A (0001) slab of AcAt<sub>3</sub> (thickness ≈ 12 Å, I substituted for the outermost At) was studied in DFT-PBEsol, where its mean distance to the nearest neighbour equals 3.367 Å, its height between the outermost atoms equals 10.24 Å and its distance from a replaced site to the nearest atom of the rest of the film equals 3.268 Å.
The (100) surface of BeAg2SnSe4 (I-4) (11.8 Å film) was studied in DFT (r2SCAN), where its surface energy equals 0.75 J/m².
A Ga<sub>B</sub> center (6-fold site) in B<sub>3</sub>Ru<sub>2</sub> (No. 194) (1-in-24 replacement) was studied in optB86b-vdW, where its density of states within about 0.4 eV of the Fermi level equals 0.253 states/eV per atom.
Within PBEsol+DMFT, Mn4Co2SnSi (P-4m2) is found to have a largest lasting moment of a d shell in the paramagnet of 3.075 μB and a largest instantaneous moment of a d shell of 3.328 μB.
Within DFT (r2SCAN), the In<sub>2</sub>NbSe<sub>6</sub>Ta<sub>2</sub>(10-11) surface (No. 155) (slab thickness = 10.1 Å) is found to have a work function of 4.27 eV.
Within hybrid DFT (HSE06), a sheet of AsSe2 is found to have an electron affinity of 3.92 eV.
Within SG4, a neutral Ga-on-La antisite (6-fold site) in La5Ga2Sn (I4/mcm) (32-atom cell, from the pure elements) (remark: doubtful: it includes the strain energy of another functional's geometry) is found to have a defect formation energy of 0.25 eV.
A Pd<sub>Ag</sub> center (next to 5 Ag and 7 Au) in Ag<sub>5</sub>Au<sub>7</sub> (No. 12) (1-in-15 replacement) was studied in DFT-PBEsol (remark: doubtful), where its substitution energy equals -0.11 eV.
A Cl<sub>S</sub> center (site 1 of 6) in LaS<sub>6</sub>Yb<sub>3</sub> (No. 11) (1-in-24 replacement) was studied in DFT (r2SCAN), where its lattice constant a equals 11.00 Å, its lattice constant b equals 3.991 Å, its lattice constant c equals 11.32 Å, its mean distance from the doped site to its 4 nearest neighbours equals 2.846 Å and its change in volume per atom equals 0.418 %.
Ti (P6/mmm) was studied in DFT (r2SCAN), where its lattice constant a equals 4.568 Å and its lattice constant c equals 2.824 Å. When it is measured, a = 4.625, c = 2.813 Å (ω, hP2, metastable, decompressed).
Within hybrid DFT (HSE06), a neutral V<sub>Br</sub> center (3-fold site) in ordered Cs<sub>0.6</sub>Li<sub>0.4</sub>Br (No. 44) (30-atom cell, chemical potentials of the pure elements) (remark: doubtful: it includes the strain energy of another functional's geometry) is found to have a defect formation energy of 4.28 eV.
Within optB88-vdW, the (010) surface of Sc2Zr2O7 (C2/m) (4.4 Å film) is found to have a surface energy of 1.29 J/m².
Ca<sub>5</sub>LaN<sub>4</sub> (No. 12) was studied in DFT-PBEsol, where its energy of formation equals -0.91 eV per atom.
Within SevenNet-l3i5 (machine-learned potential), Ge<sub>2</sub>Ir<sub>7</sub>NiSn<sub>2</sub> (No. 8) is found to have a transverse speed of sound in a polycrystal of 1.744 km/s and an elastic Debye temperature of 235.8 K.
Within GAM, As<sub>3</sub>Rh<sub>4</sub>SbZr<sub>4</sub> (No. 215) is found to have a hole mass (harmonic mean over directions) of 0.389 m_e, a shear modulus (Hill average) of 54.94 GPa, a Young's modulus (Hill average) of 144.1 GPa, a highest zone-centre vibration of the computed cell of 225.9 cm⁻¹, an energy of mixing from ZrRhSb and ZrRhAs in the F-43m structure of 14.71 meV/atom and a Poisson's ratio (Hill average) of 0.311.
Within DFT (r2SCAN), an Al<sub>Sn</sub> center in L12 Pt<sub>3</sub>Sn (1-in-8 replacement) is found to have a substitution energy of -1.34 eV.
Within hybrid DFT (HSE06), the HgInPSe(11-20) surface (No. 160) (slab thickness = 6.3 Å) is found to have a mean distance to the nearest neighbour of 2.520 Å, a distance between the film's outermost nuclei of 4.632 Å and a shortest distance between two atoms of 2.450 Å.
the MnSn<sub>2</sub>Te<sub>4</sub>(110) surface (No. 12) (slab thickness = 11.7 Å) was studied in HSEsol, where its work function equals 4.99 eV.
Within DFT (r2SCAN), a (0001) slab of Ba (barium) (thickness t ≈ 14 Å) is found to have a density of states within about 0.2 eV of the Fermi level of 1.715 states/eV per atom.
Within hybrid DFT (HSE06), a (11-20) slab of RuB (ruthenium monoboride) (thickness ≈ 7 Å, Os substituted for the outermost Ru) is found to have a work function of 4.59 eV.
Within r2SCAN+D3(BJ), the (11-20) surface of Zr3NbAl2C2 (P3m1) (4.8 Å film) is found to have a work function of 3.50 eV.
Within DFT-PBEsol, a (110) slab of Ca<sub>2</sub>Pd<sub>3</sub> (thickness ≈ 9 Å, La substituted for the outermost Ca) is found to have a work function of 3.39 eV.
A (100) film of Pd5Ni7 (about 12 Å thick ({10-12} on the underlying hexagonal axes), with Fe for the outermost Pd) was studied in DFT-PBEsol, where its work function equals 4.86 eV.
BrC<sub>2</sub>CsN<sub>2</sub>Ni (No. 139) was studied in DSH, where its calculated widest gap near the Fermi level equals 4.820 eV, its calculated gap between filled and empty levels equals 4.820 eV and its largest spin moment on one atom equals 1.807 μB.
Within HSE06+D3(BJ), a two-dimensional (2D) nanosheet of NbTe<sub>4</sub>Zr (No. 12) (1-layer) (remark: doubtful: it includes the strain energy of another functional's geometry) is found to have an energy of formation of -0.51 eV per atom.
Within DFT (LDA), a neutral V<sub>Sn</sub> center in CsSbSn (No. 12) (36-atom cell, chemical potentials of the pure elements) (remark: doubtful: it includes the strain energy of another functional's geometry) is found to have a defect formation energy of 0.94 eV.
Hf substituting for La in LaRh2PtB (P2/m) (1 in 6) was studied in hybrid DFT (HSE06) (remark: doubtful: it includes the strain energy of another functional's geometry), where its substitution energy equals 0.27 eV.
Within DFT (LDA), the (100) surface of NpAu2Si2 (I4/mmm) (8.3 Å film) is found to have a work function of 4.47 eV.
A Zn<sub>Cu</sub> center in AgCl<sub>4</sub>Cu<sub>2</sub> (No. 111) (1-in-8 replacement) was studied in DFT (r2SCAN) (remark: doubtful), where its substitution energy equals -1.90 eV.
Within hybrid DFT (HSE06), a neutral Ti<sub>i</sub> center in C<sub>2</sub>Ge<sub>2</sub>Nb<sub>3</sub>Ti (No. 156) (32-atom cell, chemical potentials of the pure elements) (remark: doubtful: it includes the strain energy of another functional's geometry) is found to have a defect formation energy of 1.62 eV.
Within DFT (LDA), the CaPRh(100) surface (No. 109) (slab thickness = 8.2 Å) (remark: doubtful: it includes the strain energy of another functional's geometry) is found to have a surface energy of 1.40 J/m².
Within HISS, a (101) slab of Ga<sub>2</sub>Sc<sub>2</sub>Zr (slab thickness of about 12 Å, surface indexed in the ordered cell) is found to have a density of states within about 0.2 eV of the Fermi level of 0.667 states/eV per atom.